Computed values

At the ωB97M-V//ωB97X-D3(BJ) level, the polar dissociation of an isolated POF3 molecule to POF2⁺ and F⁻ by electron impact (remark: not checked against measurements) shows a thermochemical onset at 0 K of 12.71 eV.
At the ωB97M-V//ωB97X-D3(BJ) level, the gas-phase dissociative electron attachment e⁻ + W(NtBu) → W + NtBu⁻ (remark: not checked against measurements; a ground state's spin is unsure) shows a thermochemical onset at 0 K of 5.08 eV.